Calculated properties

r2SCAN+rVV10 run on Ge(110), with one H on each top Ge atom, etch step (*Ge)(*GeH)2GeH + NH3(g) → (*Ge)(*GeH)GeH(NH2) + *GeH2 (NH3 breaking the Ge-Ge chain bond), 1.36 nm² cell finished: Ge-N distance at the transition state (a bond that the reaction forms) = 1.92 Å, Ge-H distance at the transition state (a bond that the reaction forms) = 1.69 Å, nitrogen–hydrogen separation in the transition state for the bond that breaks = 1.44 Å, TS bond distance of the Ge–Ge bond cleaved in the reaction = 3.64 Å, lower limit on the imaginary-mode frequency νi at the saddle point = 864 cm-1